According to harmonic transition-state theory on r2SCAN+rVV10//rev-vdW-DF2, the elementary step HN(CH3)2* + * → N(CH3)2* + H* on θ-CuAl2(001) with Al termination (remark: the same calculation in rev-vdW-DF2 missed its lab check on barriers) has a log10 of the forward rate constant in s⁻¹ at 200 °C of 5.1, a log10 of the forward rate constant in s⁻¹ at 300 °C of 6.5, a log10 of the forward rate constant in s⁻¹ at 400 °C of 7.6, a log10 of the reverse rate constant in s⁻¹ at 300 °C, per site at unit coverages of 5.1 and a log10 of the fraction of gas-phase collisions with the surface that lead to reaction at 300 °C of -0.1.

At the DFT (r2SCAN) level, Cu at the Σ9 (114)[1-10] symmetric tilt boundary in body-centred cubic Mo (Mo-site substitution, solute areal density 4.75 nm⁻²) shows a min. Cu-Mo interatomic distance, d_min of 2.49 angstrom, a net Bader charge of the Cu solute atom of -0.63 e and a segregation-induced normal expansion of the grain boundary, relative to the undecorated boundary of -0.29 angstrom.

According to r2SCAN on r2SCAN+rVV10 geometries, intact adsorbed HfBr4 on hydroxylated monoclinic HfO2(-111), with 2.3 terminal OH and 2.3 bridging OH per nm² (coverage 0.76 per nm²) (remark: at best metastable, as a reacted form is lower; a bond of the surface opens) has an adsorption-induced vacuum level shift ΔE_vac (relative to the surface without adsorbate) of 0.80 eV.

At the DFT (r2SCAN) level, C(O)-Al(Si) in α-quartz silicon dioxide (space group P3221, No. 154) (charge +1, C1 symmetry, local vibrational mode: the only one, mainly a stretch of O-C) (remark: its lab check passed, but had no case like this) shows a harmonic vibrational frequency shift on substituting ¹³C for the defect's ¹²C of -32.9 cm⁻¹ and a ¹⁶O → ¹⁸O isotope shift of the harmonic frequency for an O atom 1.29 Å from the defect C atom of -31.3 cm⁻¹.

At the r2SCAN-D4//ωB97X-D3(BJ) level, the dissociation of gas-phase BCl2(OH) on electron capture into neutral Cl and a loose fragment complex of overall formula BCl(OH)⁻ (remark: not checked against measurements) shows a reaction threshold energy from thermochemistry at 0 K of 3.29 eV.

According to DFT (r2SCAN), an O atom (bonded to 2 Ga and 1 Zn; 3.86 Å from the defect) at interstitial H (charge -1; as a hydroxyl; nearest metals Zn at 2.4 Å, Ga at 2.5 Å, Zn at 3.0 Å, In at 3.2 Å and Ga at 3.3 Å) in amorphous indium gallium zinc oxide with an atomic ratio of In:Ga:Zn = 4:2:3 (remark: such values missed their lab check; a learned potential made the glass; it may ionize in a larger cell; metals trap two of the electrons, and in HSE06 such forms are almost never as stable as charge +1; includes a lasting rearrangement of the glass) has a C_Q (e²qQ/h) of ¹⁷O of 5.80 MHz and an asymmetry η_Q of the quadrupole coupling tensor of 0.54.

At the r2SCAN+rVV10 level, the reaction Si-CH3 + HBr → Si-Br + CH4 of one molecule with one Si-CH3 bond in Si36N22C28H54 model of a-SiCN:H at 39 at% H (for the bond with the lowest-energy transition state found) (remark: barely checked against measurements; the glass is a bond-switching model; probably about 0.2 eV too low, to judge by coupled cluster on molecules; a higher saddle may lie on the way) shows an E_act with respect to the molecule's most favorable state next to the bond of 0.68 eV.

According to LAK on r2SCAN geometries, an O atom (bonded to 3 In and 1 Ga; 2.75 Å from the defect) at an O vacancy holding two H (charge +2; as one H on metal and a hydroxyl; the missing O was bonded to 2 In, 1 Ga and 1 Zn; nearest metals In at 2.1 Å, Zn at 2.2 Å, In at 2.2 Å, Ga at 2.4 Å and Ga at 3.7 Å) in amorphous indium gallium zinc oxide with an atomic ratio of In:Ga:Zn = 10:1:1 (remark: such values missed their lab check; a learned potential made the glass; the sign means little, as η is near 1) has a C_Q (e²qQ/h) of ¹⁷O of -2.62 MHz.